Simulation summary

At the r2SCAN+rVV10 level, C36H38N4O2 in C2, #5 shows a hole mass (along b) of 17 m_e and a hole mass (at 3° from c) of 25 m_e.

According to r2SCAN, Nd(HCO2)3 in R3m, #160 has a hole mass (along c) of 0.78 m_e.

According to r2SCAN+rVV10, C12H10N4 in P2_1/c, #14 has a hole mass (at 3° from a) of 12 m_e, a hole mass (along b) of 18 m_e and a hole mass (at 3° from the normal to the ab plane) of 28 m_e.

According to r2SCAN+U, Ba4Fe2PtO10 in Cmce, #64 has a hole mass (along c) of 2.1 m_e, a hole mass (along a) of 3.5 m_e and a hole mass (along b) of 8.2 m_e.